LDA predicts that MgZn4SeTe4 (space group Imm2) has a ΔH_f of -0.53 eV per atom.

OFR2 gives Ti4Pd (space group I4/mmm) a ΔH_f of -0.23 eV per atom.

PBEsol gives YTeF (space group P-6m2) a ΔH_f of -2.61 eV per atom.

r²SCAN predicts that LaCu2BiO2S2 (space group P4mm) has a ΔH_f of -1.52 eV per atom.

MS0 gives SrAu4P2 (space group R-3m) a ΔH_f of -0.27 eV per atom.

r²SCAN gives La4Sn3Ge (space group Cm) a ΔH_f of -0.91 eV per atom.

MACE-MPA-0 (machine-learned potential) predicts that Ba2LaAsO6 (space group C2/m) has a ΔH_f of -2.66 eV per atom.

r2SCAN+rVV10 predicts that Pb2OFI (space group Cmme) has a ΔH_f of -1.69 eV per atom.

r2SCAN+SOC gives SrAg2SiSSe3 (space group P1) a ΔH_f of -0.91 eV per atom.

OFR2 gives Mg4TaVAs6 (space group Cm) (remark: doubtful: it includes the strain energy of another functional's geometry) a ΔH_f of -0.29 eV per atom.

AM05 gives WSe3 (space group Im-3) (remark: doubtful: it includes the strain energy of another functional's geometry) a ΔH_f of -0.16 eV per atom.

r2SCAN+rVV10 gives Sb4Te4SeS (space group P2/m) a ΔH_f of -0.20 eV per atom.